Calculated properties

The (11-20) surface of Cd3Zn2SeTe4 (space group R3m) (4.4 Å film) was studied in HSE06, where its surface energy equals 0.19 J/m².
The (101) face of ditungsten boride (space group I4/mcm, tetragonal) (9.0 Å film) was studied in r2SCAN, where its surface energy equals 3.49 J/m².